Within BLYP, a neutral aluminum-on-gold antisite defect in Sr2Au2Al (space group Fdd2, No. 43) (vs. pure elements, 30 atoms/cell) (remark: doubtful: it includes the strain energy of another functional's geometry) is found to have an E_f of 1.15 eV. A neutral germanium-site vacancy (site 5 of 5) in ordered Sn0.1Ge0.9 (space group Imm2, No. 44) (Ge-rich case, periodic cell with 30 atoms) was studied in r²SCAN, where its E_f equals 2.91 eV. Within HSE06, a neutral niobium-site vacancy (site 2 of 4) in Nb8RuAl3C4 (space group Imm2, No. 44) (vs. pure elements, 32 atoms/cell) (remark: doubtful: it includes the strain energy of another functional's geometry) is found to have an E_f of 4.16 eV. A neutral Si interstitial in Zr2PdSi2 (space group P4/mbm) (40-atom cell, from the pure elements) was studied in LDA (remark: doubtful: it includes the strain energy of another functional's geometry), where its E_f equals 0.38 eV. Within r²SCAN, a neutral sulfur-site vacancy (site 2 of 3) in Ca6S5 (space group C2/m, No. 12) (S-rich case, periodic cell with 33 atoms) is found to have an E_f of 5.35 eV. A neutral tin-site vacancy (next to 4 C) in Sn3Si3C4Ge2 (space group Cm, No. 8) (vs. pure elements, 36 atoms/cell) was studied in GGA-PBEsol (remark: doubtful: the cell isn't fully relaxed), where its E_f equals 2.19 eV. A neutral Au-on-Pt antisite in Mg4Pt2PdAu (space group R-3m) (32-atom cell, from the pure elements) was studied in GGA-PBEsol, where its E_f equals 0.43 eV. A neutral C interstitial in Ca2Zn3GaGe4 (space group P-4m2) (30-atom cell, from the pure elements) was studied in r2SCAN+D3(BJ)-ATM, where its E_f equals 2.57 eV.